DFT results

UAuAs2 (P4/nmm)
functional: GGA-PBEsol
density: 12.69 g/cm³
mean distance to the nearest neighbour: 2.844 Å
lattice constant a: 4.001 Å
lattice constant c: 9.561 Å
mean distance from the Au site to its 8 nearest neighbours: 2.829 Å

ZnInSbTe (R3m)
functional: r²SCAN
density: 5.551 g/cm³
mean distance to the nearest neighbour: 2.690 Å
lattice constant a: 4.504 Å
lattice constant c: 21.94 Å
mean distance from the Sb site to its 4 nearest neighbours: 2.740 Å

SnSi₅ (#155)
functional: r²SCAN
density: 3.247 g/cm³
mean distance to the nearest neighbour: 2.395 Å
lattice constant a: 6.851 Å
lattice constant c: 19.56 Å
mean distance from the Sn site to its 4 nearest neighbours: 2.602 Å

P₄Te₃ (#166)
functional: r²SCAN
density: 5.130 g/cm³
mean distance to the nearest neighbour: 2.645 Å
lattice constant a: 3.800 Å
lattice constant c: 39.35 Å
mean distance from the P site to its first shell of neighbours: 2.661 Å

C₁₄H₈AuAs₆O₂ (#2), under an applied pressure of 3 GPa
functional: rVV10
density: 3.629 g/cm³
mean distance to the nearest neighbour: 1.357 Å
mean distance from the As site to its first shell of neighbours: 1.815 Å

BiPTe₂S₄ (#1), under an applied pressure of 8 GPa
functional: GGA-PBEsol
density: 6.249 g/cm³
mean distance to the nearest neighbour: 2.340 Å
shortest distance from Te to its first shell of neighbours: 2.496 Å
longest distance from Te to its first shell of neighbours: 2.885 Å
change in volume: -24.16 %

C₁₂F₈N₄O₂ (#12)
functional: r2SCAN+D3(BJ)
density: 2.121 g/cm³
mean distance to the nearest neighbour: 1.305 Å
lattice constant a: 10.17 Å
lattice constant b: 5.761 Å
lattice constant c: 10.27 Å
β of the conventional cell: 91.33 °

Mn₂FeCoNi₂ (#156)
functional: r²SCAN
density: 7.917 g/cm³
mean distance to the nearest neighbour: 2.460 Å
lattice constant a: 4.030 Å
lattice constant c: 5.100 Å
mean distance from the Co site to its 14 nearest neighbours: 2.659 Å

Fe6Al2PN (C2/m)
functional: r²SCAN
density: 6.044 g/cm³
mean distance to the nearest neighbour: 2.144 Å
lattice constant a: 10.35 Å
lattice constant b: 2.824 Å
lattice constant c: 8.424 Å
β of the conventional cell: 104.3 °

Sc₃BP₄ (#160)
functional: r²SCAN
density: 2.542 g/cm³
mean distance to the nearest neighbour: 2.341 Å
lattice constant a: 3.831 Å
lattice constant c: 41.57 Å
mean distance from the Sc site to its 4 nearest neighbours: 2.521 Å

TiGe (#198)
functional: GGA-PBEsol
density: 6.291 g/cm³
mean distance to the nearest neighbour: 2.609 Å
lattice constant a: 5.030 Å
mean distance from the Ti site to its 13 nearest neighbours: 2.878 Å
expt.: TiGe (orthorhombic, Pmm2): density 5.86 g/cm³

Zr₂GeSb₃ (#115)
functional: r²SCAN
density: 7.563 g/cm³
mean distance to the nearest neighbour: 2.932 Å
lattice constant a: 3.954 Å
lattice constant c: 8.712 Å
mean distance from the Sb site to its first shell of neighbours: 3.113 Å

FePdNi (#38)
functional: GGA-PBEsol
density: 9.995 g/cm³
mean distance to the nearest neighbour: 2.524 Å
lattice constant a: 3.705 Å
lattice constant b: 3.614 Å
lattice constant c: 10.97 Å
mean distance from the Pd site to its 12 nearest neighbours: 2.598 Å

Mn2Co2Ni5 (C2/m)
functional: GGA-PBEsol
density: 8.991 g/cm³
mean distance to the nearest neighbour: 2.435 Å
lattice constant a: 10.63 Å
lattice constant b: 3.408 Å
lattice constant c: 5.600 Å
β of the conventional cell: 108.3 °

Al4P3Sb (P-4m2)
functional: r²SCAN
density: 2.977 g/cm³
mean distance to the nearest neighbour: 2.422 Å
lattice constant a: 3.994 Å
lattice constant c: 11.28 Å
mean distance from the P site to its 4 nearest neighbours: 2.397 Å

Pd₉AuSn₂ (#164)
functional: GGA-PBEsol
density: 12.37 g/cm³
mean distance to the nearest neighbour: 2.694 Å
lattice constant a: 4.449 Å
lattice constant c: 10.90 Å
mean distance from the Pd site to its first shell of neighbours: 2.829 Å

Mg2PtO4 (Cmmm)
functional: GGA-PBEsol
density: 6.599 g/cm³
mean distance to the nearest neighbour: 2.054 Å
lattice constant a: 5.964 Å
lattice constant b: 8.520 Å
lattice constant c: 3.047 Å
mean distance from the Mg site to its 6 nearest neighbours: 2.135 Å

Nb₈Ag (#139)
functional: r²SCAN
density: 8.731 g/cm³
mean distance to the nearest neighbour: 2.831 Å
lattice constant a: 9.770 Å
lattice constant c: 3.391 Å
mean distance from the Ag site to its 14 nearest neighbours: 3.064 Å

Ca₂SrAl₂As₄ (#12)
functional: GGA-PBEsol
density: 3.994 g/cm³
mean distance to the nearest neighbour: 2.657 Å
lattice constant a: 15.58 Å
lattice constant b: 4.027 Å
lattice constant c: 7.363 Å
β of the conventional cell: 110.2 °

NiPt₂Cu₅ (#47)
functional: r²SCAN
density: 12.72 g/cm³
mean distance to the nearest neighbour: 2.573 Å
lattice constant a: 2.709 Å
lattice constant b: 5.219 Å
lattice constant c: 7.078 Å
mean distance from the Pt site to its 12 nearest neighbours: 2.608 Å

Ca2AuO2I (R-3m)
functional: r²SCAN
density: 5.590 g/cm³
mean distance to the nearest neighbour: 2.326 Å
lattice constant a: 3.884 Å
lattice constant c: 29.74 Å
mean distance from the Ca site to its 3 nearest neighbours: 2.299 Å

Cu3AgZn2Si2S8 (C2)
functional: HSE
density: 4.058 g/cm³
mean distance to the nearest neighbour: 2.225 Å
lattice constant a: 7.466 Å
lattice constant b: 10.88 Å
lattice constant c: 7.474 Å
β of the conventional cell: 90.01 °

Hf₈NiAu₃ (#123)
functional: r²SCAN
density: 14.72 g/cm³
mean distance to the nearest neighbour: 2.909 Å
lattice constant a: 3.207 Å
lattice constant c: 22.79 Å
mean distance from the Au site to its 12 nearest neighbours: 3.041 Å

TiZrVS6 (P3m1)
functional: rev-vdW-DF2
density: 3.648 g/cm³
mean distance to the nearest neighbour: 2.454 Å
lattice constant a: 3.445 Å
lattice constant c: 16.94 Å
mean distance from the Ti site to its 6 nearest neighbours: 2.433 Å